DFT results

formula, space group, case, method, energy of formation [eV]
Rb2RhF6, P-3m1, "neutral vacancy on the Rb sublattice, 27-atom supercell, referenced to the pure elements", r²SCAN+rVV10, 6.0